methylated a-SiO2 representing SiOCH, with surface densities of 2.8 nm⁻² for Si-CH3 and 1.4 nm⁻² for OH, reaction Ru(tmm)(CO)3 → Ru(tmm)(CO)2* + CO (Ru(tmm)(CO)3 = tricarbonyl(trimethylenemethane)ruthenium) at a full inhibitor layer of acetic acid (bound by AcOH + OH* → C2H3O2* + H2O; 0.7 per nm²), lateral cell area 1.45 nm², under 10 Pa of gas / transition-state theory on r²SCAN+rVV10 (remark: not checked against measurements; an unconfirmed saddle; one patch of a glass that a learned potential made; the slab may have a lower form; with estimated vibrations) / log₁₀ of the net reaction rate per surface site (s⁻¹) at 150 °C, side reactions ignored: -15.8 / log₁₀ of the net reaction rate per surface site (s⁻¹) at 250 °C, side reactions ignored: -12.9 / log₁₀ of the net reaction rate per surface site (s⁻¹) at 350 °C, side reactions ignored: -10.9
a-In2O3, O vacancy (charge +1) / DFT (r2SCAN) (remark: not checked against measurements; a learned potential made the glass; such forms are almost never the stable ones; most sites may ionize in a larger cell) / standard deviation σ of the entire electron paramagnetic resonance spectrum due to indium, gallium and hydrogen hyperfine splittings, mean of 6 sites: 270.8 mT / narrowest overall EPR linewidth (standard deviation) from In, Ga and H hyperfine interactions across 6 sites: 201.7 mT / highest root-mean-square width of the overall ESR hyperfine envelope from In, Ga and H nuclei among 6 sites: 357.0 mT / site-to-site variability (1σ) of the overall EPR envelope width, taken as a standard deviation, from In, Ga and H hyperfine structure (6 sites): 65.0 mT
the fcc Ag(111) / fcc Rh(111) junction, listed from the bottom up, matched at 13:16 surface cells, strained by up to 1.4%, each crystal's close-packed rows turned from the last one's by 14° / LAK + Landauer transport (remark: the same calculation in r2SCAN missed its lab check; an idealized interface) / Sharvin-corrected specific resistance: 0.566 fΩ m² / average electron reflection coefficient, incident from the bottom Ag: 15.7 % / average reflection probability R for electrons incident from the upper Rh side: 67.3 % / Landauer–Büttiker conductance per unit area: 0.7331 ×10¹⁵ S/m²
amorphous Si3N4 with 4.3 NH2 and 4.3 NH per nm² versus amorphous SiO2 with 4.1 OH per nm², initial uptake of HfCl4 after the inhibitor acetylacetone (enol) (100 Pa; a layer with a one-molecule gap in each cell wherever it stays), precursor at 10 Pa / transition-state theory on HSE06-D3(BJ)//r²SCAN+rVV10 (no better than guessing on published processes) (remark: r2SCAN+rVV10 missed its lab check on sticking probabilities; first steps on ideal surfaces, not a film's selectivity; one patch of a glass that a learned potential made; the slab has a lower form; this approach missed its lab check on selectivity; uptake on Si3N4 may be too high) / difference in log10 uptake rate between Si3N4 and SiO2 (150 °C, first minus second): 0.0 / difference in log10 uptake rate between Si3N4 and SiO2 (250 °C, first minus second): 0.0 / difference in log10 uptake rate between Si3N4 and SiO2 (350 °C, first minus second): 0.0